Simulation summary

compound  space group  functional  remark  mixing energy relative to GaAl3B2N6 and GaSc3B2N6 in the Cm structure [meV/atom]
monoclinic GaScAl2B2N6  Cm, monoclinic  GGA-PBE  doubtful: the cell and its end members may not have kept one structure  -26.61